Computed values

TASK predicts that a V_N–2H complex near the Al₂O₃/GaN(0001) interface (interface 2 (Al₂O₃ on N-polar GaN(000-1)), 6.2 Å into the GaN) (remark: one site in one model; the passivant doesn't stay bonded at the defect; the same calculation in HSE06 missed its lab check) has a Fermi level position above the GaN VBM where the stable charge state changes between +3 and +1 of 0.29 eV.
r²SCAN gives a •N≡Ga3 dangling bond with an added F, near the interface of Si₃N₄ on polar-face GaN (interface 2 (Si₃N₄ on N-polar GaN(000-1)), 1.0 Å into the GaN) (remark: one site in one model; a lower structure may be missing; the passivant doesn't stay bonded at the defect; the defect moves or rebonds away from this site; its depth differs with its charge; the same calculation in HSE06 missed its lab check) a Fermi level position above the GaN VBM where the stable charge state changes between -1 and -2 of 1.09 eV.
HSE predicts that an O vacancy with 2 N in place of 2 O beside it near the interface of Al2SiO5 on GaN(0001) (0.8 Å into amorphous Al₂SiO₅ from interface 1 (Ga face, (0001), of GaN)) (remark: one site in one model; a metastable level; involves a charge at which two N have bonded as N2 or its anion; the defect moves or rebonds away from this site; includes a wider rearrangement of the stack; an unsure charge correction; this method missed its lab check) has a Fermi level position above the GaN VBM where the stable charge state changes between +3 and +2 of 2.40 eV.
TASK predicts that nitrogen vacancy near the HfO₂/GaN(0001) interface (1.5 Å inside GaN from its Ga-polar (0001) interface with HfO₂ (interface 1), bonded to 4 Ga) (remark: one site in one model; a metastable level in HSE06; the defect moves or rebonds away from this site; includes a wider rearrangement of the stack; the same calculation in HSE06 missed its lab check) has a Fermi level position above the GaN VBM where the stable charge state changes between +2 and +1 of 1.09 eV.
HSE predicts that an O vacancy with 2 N in place of 2 O beside it near the interface of SiO2 on the polar faces of GaN (0.7 Å into amorphous SiO₂ from interface 1 (Ga face, (0001), of GaN)) (remark: one site in one model; one charge is only metastable; the defect moves or rebonds away from this site; includes a wider rearrangement of the stack; this method missed its lab check) has a Fermi level position above the GaN VBM where the stable charge state changes between 0 and -1 of 3.40 eV and a Fermi level position above the GaN VBM where the stable charge state changes between -1 and -2 of 3.86 eV.
r²SCAN predicts that V_Ga + H near the interface of Al₀.₂₅Ga₀.₇₅N strained to the in-plane lattice of GaN(0001) (4.2 Å into the Al0.25Ga0.75N from interface 1, the Ga face, (0001), of GaN against Al0.25Ga0.75N) (remark: one site in one model; a metastable level in HSE06; the defect moves or rebonds away from this site; the same calculation in HSE06 missed its lab check) has a Fermi level position above the GaN VBM where the stable charge state changes between +3 and +2 of 0.71 eV.
HSE predicts that V_Al near the interface of coherently strained Al₀.₅Ga₀.₅N on GaN(0001) (1.0 Å into Al₀.₅Ga₀.₅N from interface 2, the N-polarity (000-1) surface of GaN adjoining Al₀.₅Ga₀.₅N, 4 N first neighbours) (remark: one site in one model; this method missed its lab check) has a Fermi level position above the GaN VBM where the stable charge state changes between 0 and -1 of 1.30 eV, a (0/-1) charge transition level below the CBM of GaN of 1.92 eV, a Fermi level position above the Al₀.₅Ga₀.₅N VBM where the stable charge state changes between 0 and -1 of 1.66 eV, a (0/-1) charge transition level below the CBM of Al₀.₅Ga₀.₅N of 2.49 eV, a Fermi level position above the GaN VBM where the stable charge state changes between -1 and -2 of 1.73 eV and a (-1/-2) charge transition level below the CBM of GaN of 1.48 eV.